First-principles data

Formula  Symmetry  Theory  Formation energy [eV/atom]
Al3ZnLa6  P2_1/m  DFT (r2SCAN)  -0.3
TmFe2O4  C2/m  r²SCAN+U  -2.4
V6SiP  Pm-3  DFT (r2SCAN)  -0.6
Ni3SiB  C2/m  DFT (r2SCAN)  -0.4
AlIrSc2  P4/mmm  DFT (r2SCAN)  -0.8
SrMg2Ir  Cmcm  DFT (r2SCAN)  -0.3
Ti2NbP  Cmcm  DFT (r2SCAN)  -0.9
YbPbF6  C2/m  DFT (r2SCAN)  -3.1
Mg5InGa  P4/mmm  DFT (r2SCAN)  -0.1
CdLuRbTe3  Cmcm  r²SCAN+rVV10  -1.2
BaLa2P  R3m  r²SCAN+rVV10  -0.8
CrZn2Cs2Te4  C2/m  r²SCAN+rVV10  -0.8
MnK2I4  P2_1/m  r²SCAN+U+rVV10  -1.3
CsFe2As2  I4/mmm  DFT (r2SCAN)  -0.4
La3AlO  Pm-3m  r²SCAN+rVV10  -1.5
Al4Mn13Sb2Si2O28  C2/m  r²SCAN+U  -2.4